DFT results

| Formula | Case | Theory | Remark | Result |
|---|---|---|---|---|
| amorphous In-Ga oxide (In:Ga = 1:5) | O atom (neighbours Ga at 1.77 Å (which has 4 O), Ga at 1.82 Å (3 O); 2.96 Å from the defect) at an O vacancy (charge 0; the missing O was bonded to 3 Ga; nearest metals Ga at 1.5 Å, Ga at 1.5 Å, Ga at 3.4 Å, Ga at 3.7 Å and Ga at 3.7 Å) | HSE06 ΔSCF on r²SCAN geometries | not checked against measurements; a learned potential made the glass; includes a lasting rearrangement of the glass | E_B(O 1s) − ⟨E_B(O 1s, defect-free film)⟩ -1.47 eV |
| Si(001) with an overlayer of HfO2 | O atom (bonded to 1 Si at 1.63 Å and 1 Hf at 1.98 Å with an angle of 148°; 3.2 Å from the defect's centre; 0.9 Å into the amorphous HfO2 from the interface) at a Si dangling bond (backed by three Si) (charge -1; 0.3 Å into the Si from the interface) in a stack | r²SCAN ΔSCF on HSE06 geometries | atoms' shifts narrowly missed their lab check; one small model of the interface | ΔBE(O 1s) vs. the interior mean of defect-free amorphous HfO2 -0.44 eV |